Computed values

We ran r2SCAN+U on Ti15NbO32 [P-4m2] and found that its stiffness coefficient c11 is 363 GPa, its stiffness coefficient c12 is 149 GPa, its stiffness coefficient c13 is 147 GPa, its stiffness coefficient c33 is 212 GPa, its stiffness coefficient c44 is 48.9 GPa and its stiffness coefficient c66 is 61.9 GPa. We ran r²SCAN on Sr2Co2Ge2N [C2/m] and found that its stiffness coefficient c11 is 74.4 GPa, its stiffness coefficient c12 is 54.0 GPa, its stiffness coefficient c13 is 33.8 GPa, its stiffness coefficient c22 is 127 GPa, its stiffness coefficient c23 is 21.3 GPa and its stiffness coefficient c33 is 159 GPa.